Compound; Space group; Case; experiment; Method; Remark; Result
AlGaSb2; P-4m2, #115; +1.5% (001) biaxial strain; -; GGA-PBEsol; -; "lowest zone-centre optic mode frequency (negative when imaginary) 57.94 cm-1; directionally averaged lattice thermal conductivity κ_L at 300 K 32.31 W m⁻¹ K⁻¹; 300 K lattice thermal conductivity (LTC) transverse to the c axis 33.93 W m⁻¹ K⁻¹; κ_ph ∥ c at 300 K 29.09 W m⁻¹ K⁻¹; isotropic average of the lattice thermal conductivity tensor at 300 K in the absence of isotopic disorder 32.98 W m⁻¹ K⁻¹"
Al2InScN4; R3m, #160; -; -; GGA-PBE; doubtful: it includes the strain energy of another functional's geometry; formation energy per atom -0.87 eV per atom
potassium tantalum oxide; Pm-3m, #221; -2.4% (001) biaxial strain; unstrained KTaO3 (perovskite, Pm-3m): electron mass 0.69 m_e; r²SCAN; -; electron effective mass m* 0.40 mₑ
B2 RuTi; -; -; -; r²SCAN; -; bulk resistivity at room temperature 5.3 μΩ·cm
hexagonal lanthanum oxysulphide; P-3m1, #164; external pressure of 6 GPa; La2O2S (hexagonal, P-3m1) at ambient pressure: thermal conductivity 0.05 W/(cm K) (single crystal); PET-OMat-S+D3(BJ) (machine-learned potential); -; "directionally averaged lattice thermal conductivity κ_L at 300 K 17.54 W m⁻¹ K⁻¹; 300 K lattice thermal conductivity (LTC) transverse to the c axis 18.89 W m⁻¹ K⁻¹; κ_ph ∥ c at 300 K 14.83 W m⁻¹ K⁻¹; isotropic average of the lattice thermal conductivity tensor at 300 K in the absence of isotopic disorder 17.56 W m⁻¹ K⁻¹"
VZrC2; R-3m, #166; -; -; AM05; -; mean atomic volume 10.6 A^3/atom
hcp elemental silver; -; uniaxial [1-100] strain of +2%; -; revPBE; without LO-TO splitting; highest phonon wavenumber at q = 0 (without LO–TO splitting) 169 cm-1
L11 CuPt; -; -; -; GGA-PBE; -; "density of electronic states g(E) within roughly 0.2 eV on either side of the Fermi level 0.424 states/eV per atom; average Fermi velocity 7.426 10⁵ m/s; isotropically averaged Drude plasma energy 6.946 eV; ab-plane unscreened plasma frequency 7.786 eV; Drude plasma frequency for light polarized along c 4.850 eV; product of resistivity and electron mean free path, averaged over directions 8.225 10⁻¹⁶ Ω m²"